DFT results

Compound	System	Theory	Remark	Relative energy of substitutional B, referenced to the most stable B state there [eV]	ΔE(B_i) relative to the most stable B state there [eV]
migration of boron in the plane of the coincidence interface between Rh(111) and the N-terminated (111) face of TiN	near-coincidence 16:13 cell, rotated through 13.9°, TiN layer under -0.4% and -0.4% in-plane strain	RPBE	the same calculation in r2SCAN missed its lab check; an idealized interface	0.31	0.00
B diffusion along the Σ11 (332)[1-10] symmetric tilt grain boundary in bcc W	-	r2SCAN	this method missed its lab check	1.03	0.00